Computed values

monoclinic Y4PNS2 (#10) by r2SCAN -> atomic volume 20 Å3/atom
trigonal AgPbBiBr6 (#163) by r2SCAN+rVV10 -> atomic volume 33 Å3/atom
orthorhombic Y3IrPdAl2Sn2 (#38) by r2SCAN -> atomic volume 22 Å3/atom
hexagonal VCrB4 (#191) by r2SCAN -> atomic volume 8 Å3/atom